DFT results

We ran DFT-PBEsol on Ti3Co4Ag in R-3m (on the lattice of Ti3Co4Cu) and found that its second-order elastic constant C33 is 358.6 GPa, its second-order elastic constant C44 is 49.48 GPa, its isotropic Poisson ratio (VRH) is 0.394, its longitudinal sound speed in the polycrystalline material is 6.163 km s⁻¹, its S-wave velocity of the polycrystalline material is 2.575 km s⁻¹ and its Θ_D (elastic) is 379.0 K.
We ran PET-MAD-S 1.6 (machine-learned potential) on ordered Sn0.5Si6.5Pb in P-42m, #111 (+1.2% biaxial strain in the (001) plane) and found that its strain energy is 2.404 meV/atom and its average in-plane stress (tensile positive) is 1.375 GPa.
We ran DFT-HSE06 on ordered Mg0.5Zn0.25Cd0.25Se0.25Te0.75 in Pm, #6 and found that its density is 4.596 g/cc, its mean distance to the closest neighbouring atom is 2.648 Å, its unit-cell parameter a is 7.227 Å, its lattice parameter b is 4.439 Å, its c-axis lattice parameter is 7.751 Å and its angle between the a and c axes of the conventional cell is 90.11 °.
When Cu7Ag in Fm-3m, #225 is calculated with HSE12, the calculated energy band gap is 0.00 eV.